Computed values

Q: What does r2SCAN molecular dynamics give for one impact of a neutral 25 eV Xe atom on adsorbate-free buckled-dimer Si(100)-p(2×2) surface (normal incidence, impact parameters 1.79 Å to top-layer Si and 0.84 Å to Si at depth 1.4 Å, slab at 0 K, depth measured from the topmost host atom, positive inward) (remark: one trajectory, not a mean)?
A: The r(projectile–nearest atom) at t = 1.3 fs is 4.17 Å, the r(projectile–nearest atom) at t = 11.6 fs is 3.62 Å, the r(projectile–nearest atom) at t = 22.3 fs is 3.09 Å, the r(projectile–nearest atom) at t = 33.2 fs is 2.66 Å, the r(projectile–nearest atom) at t = 44.5 fs is 2.41 Å and the r(projectile–nearest atom) at t = 56.5 fs is 2.36 Å.